Computed values

| Compound | Space group | System | Theory | Remark | Result |
|---|---|---|---|---|---|
| Ba2Ga3Al4Ge | P-4m2 | neutral Ga vacancy (4-fold site), 40-atom cell, from the pure elements | DFT-PBEsol | - | ΔEf 1.23 eV |
| UMn4P2 | P42/mnm | (001) surface, 3.6 Å film | DFT-r2SCAN | doubtful: it includes the strain energy of another functional's geometry | γ_surf 2.05 J/m2 |
| Ca4Zn3Sn | R-3m | (10-10) surface, 7.5 Å film | DFT-r2SCAN | - | electron work function 3.01 eV |
| Sc2ZnVO6 | P1 | neutral Sc vacancy (site 2 of 2), 30-atom cell | DFT-r2SCAN | - | total magnetization of the cell 0.000 μ_B; largest on-site spin moment 0.000 μ_B |
| W3SeS5 | Cm | - | rev-vdW-DF2 | - | formation enthalpy -0.90 eV per atom |
| Cu3Au-type MnNi3 | - | Mo on the Ni site, 8.33% Mo | DFT-r2SCAN | doubtful: the average over energy may be far from the value at the Fermi level itself, and can even change the other way | mean density of states in a window of roughly ±0.4 eV centred on EF 0.646 states/eV per atom; spin polarization P close to the Fermi level -36.25 % |
| CaBi2O4 | R-3m | sheet, 1 layer | DFT-HSE06 | doubtful: it includes the strain energy of another functional's geometry | formation enthalpy -1.66 eV per atom |
| BaPdSbO6 | P312 | (11-20) surface, 7.9 Å film | DFT-PBEsol | - | mean density of states in a window of roughly ±0.2 eV centred on EF 0.828 states/eV per atom |
| CoTiRhSe4 | Cm | (010) surface, 3.5 Å film | DFT-PBEsol | - | magnetic moment 0.00 μ_B/atom |
| Sr2Zn4GaSn3 | P-4m2 | neutral Sr vacancy, 30-atom cell | TM | - | mean density of states in a window of roughly ±0.4 eV centred on EF 0.310 states/eV per atom |
| Na2US3 | C2/m | (010) surface, 11.9 Å film | DFT-HSE06 | - | ionization potential 5.33 eV |
| InAl5N5As | P3m1 | S on the N site (site 1 of 5), 1 in 15 | vdW-DF3-opt1 | doubtful: it includes the strain energy of another functional's geometry | substitution energy 1.96 eV |
| Ga3Al4N7 | R-3m | - | PET-OMat-S (machine-learned potential) | - | elastic modulus C44 134.3 GPa; ν (Hill average) 0.211 |
| TaRh2 | Pnma | (001) surface, 8.2 Å film | r²SCAN+SOC | doubtful: it includes the strain energy of another functional's geometry | γ_surf 2.43 J/m2 |
| Mg2Au4AgAl | R-3m | - | WC | - | mean density of states in a window of roughly ±0.2 eV centred on EF 0.256 states/eV per atom |
| AgAlTe2 | I-42d | Ti on the Al site, 1 in 8 | DFT (LDA) | - | total magnetization of the cell 1 μ_B; largest on-site spin moment 0.948 μ_B |
| MgVO3 | Cmcm | - | TASK | - | largest on-site spin moment 1.132 μ_B |
| SrPt2CuSi2 | P-3m1 | As substituting for Si, 1 in 8 | HISS | - | mean density of states in a window of roughly ±0.4 eV centred on EF 0.256 states/eV per atom |
| PtAg3 | - | thin (010)-oriented layer, about 8 Å thick ({110} on the underlying cubic axes), with Au for the outermost Ag | HISS | - | mean density of states in a window of roughly ±0.2 eV centred on EF 0.189 states/eV per atom |
| MgSeO4 | I-4 | (100) surface, 13.5 Å film | DFT-HSE06 | - | computed lowest direct bandgap 5.347 eV |
| Pd7SnSb2 | I4/mmm | neutral Pd vacancy (8-fold site), 30-atom cell | DFT-r2SCAN | - | mean density of states in a window of roughly ±0.4 eV centred on EF 0.361 states/eV per atom |
| IrCu | C2/m | (100) surface, 10.7 Å film | DFT-PBEsol | - | γ_surf 2.08 J/m2 |
| NbPd7 | I4/mmm | (100) surface, 9.8 Å film | DFT-HSE06 | - | mean density of states in a window of roughly ±0.2 eV centred on EF 0.404 states/eV per atom |
| Hf2ZrSnSe8 | P3m1 | Br substituting for Se (site 3 of 8), 1 in 24 | HSE06+D3(BJ) | doubtful | computed widest gap in the density of states around EF 0.642 eV; total magnetization of the cell 0.500 μ_B; largest on-site spin moment 0.117 μ_B |